When FeCo(110) (Pm-3m) deposited on SrSnO3(001) (Pnma) is calculated with r2SCAN+rVV10, the shortest distance across is 1.98 Å and the interface dipole is 1.02 eV.
When InAlAs2(001) with a V3Si overlayer is calculated with r2SCAN with HSE06 band edges (remark: this method failed a lab check: a barrier's change between two contacts on one III–V crystal; this method failed a lab check: a barrier's change between two nitrides or other such compounds on Si or Ge), the electron barrier is 0.677 eV and the hole barrier is 0.683 eV.
When the InSe(0001) (R3m)/AlF3(01-12) (R-3c) interface is calculated with r2SCAN+rVV10 with HSE06 band edges, the valence offset (film less substrate) is 7.73 eV and the conduction offset (film less substrate) is -1.90 eV.
We ran r2SCAN+rVV10 with HSE06 band edges on P42/mnm MgF2(101) on Pnma GeSe(100), fit 2 and found that its valence offset (film less substrate) is -5.94 eV and its conduction offset (film less substrate) is 2.36 eV.
We ran r2SCAN+rVV10 with HSE06 band edges on Fm-3m NaI(100) on P-3m1 Nd2O2Se(01-11) (remark: 4f levels left out) and found that its valence offset (film less substrate) is -0.800 eV and its conduction offset (film less substrate) is 0.685 eV.
We ran r2SCAN+rVV10 on P63/mmc Co(0001) on Im-3m V(110), fit 2 and found that its work of separation is 5.34 J/m², its shortest distance across is 2.30 Å and its contact potential is 0.148 eV.
When LiCl(100) (Fm-3m) deposited on LaSF(001) (P4/nmm) is calculated with r2SCAN+rVV10, the work of separation is 0.246 J/m², the shortest distance across is 2.68 Å and the interface dipole is -0.419 eV.
When Fm-3m NaBr(100) on R-3m CuGaO2(01-12) is calculated with r2SCAN+rVV10 with HSE06 band edges, the valence offset (film less substrate) is -1.48 eV and the conduction offset (film less substrate) is 1.42 eV.
We ran r2SCAN+rVV10 on Sr2TiO4(110) (I4/mmm) deposited on BeS(110) (F-43m) and found that its work of separation is 1.32 J/m², its shortest distance across is 1.55 Å and its interface dipole is -2.05 eV.
We ran r2SCAN+rVV10 on P42/mnm SnO2(101) on Pmc21 ScAlN2(100) [wurtzite (11-20)], fit 3 and found that its work of separation is 3.22 J/m², its shortest distance across is 1.78 Å and its interface dipole is 0.922 eV.
When Cu(100) (Fm-3m) deposited on NaBr(100) (Fm-3m) is calculated with r2SCAN+rVV10, the shortest distance across is 2.88 Å and the interface dipole is 1.26 eV.
We ran HSE06 with r2SCAN's spin-orbit shift on WSe2 on ZrS2 and found that its computed lower sheet's gap is 1.98 eV and its computed upper sheet's gap is 1.72 eV.